Calculated properties

| compound | symmetry | method | result |
|---|---|---|---|
| CuAu-I In₀.₅Al₀.₅As | - | hybrid DFT (HSE06) | computed least direct gap 1.46 eV |
| orthorhombic trimanganese tetraoxide (Mn₃O₄) | Pbam | r²SCAN+U | computed least direct gap 1.16 eV |
| tetragonal F₆MnTl₂ | P4/nmm | hybrid DFT (HSE06) | computed least direct gap 2.69 eV; density 6.06 g/cm³ |
| hexagonal BiF₆Lu | P6̄ | hybrid DFT (HSE06) | computed least direct gap 7.24 eV |
| cubic copper tantalum sulfide (Cu₃TaS₄) | P4̄3m | hybrid DFT (HSE06) | computed least direct gap 2.02 eV |
| orthorhombic Cs₂GaKP₂ | Ibam | hybrid DFT (HSE06) | computed least direct gap 1.71 eV |
| monoclinic F₄KRh | C2/c | hybrid DFT (HSE06) | computed least direct gap 3.21 eV |
| Sr4N2Se | Cmcm | hybrid DFT (HSE06) | computed least direct gap 1.45 eV |
| trigonal lanthanum oxyselenide (La₂O₂Se) | P3̄m1 | hybrid DFT (HSE06) | computed least direct gap 3.62 eV |
| rhombohedral magnesium orthotellurate (Mg₃TeO₆) | R3̄ | DFT (r2SCAN) | computed least direct gap 4.25 eV |
| monoclinic F₂P₂Sn | Pm | hybrid DFT (HSE06) | computed least direct gap 1.51 eV |
| K2SnBr6 | P-31m | hybrid DFT (HSE06) | computed least direct gap 2.88 eV |